First-principles data

B3LYP-D4/C-PCM with 12 explicit outer waters gives the aqueous [Cd(C5H7O2)(H2O)4]⁺ ion (octahedral, singlet, ligand bound by 2 carbonyl O; ligand, in any protonation state: acetylacetonate) a mean bond length from Cd to the ligand's carbonyl O of 2.284 Å, an average cadmium–water bond length of 2.351 angstrom, a number of H-bonds donated to outer-shell waters of 7 and a number of hydrogen bonds donated to the solute by outer-shell water molecules of 4.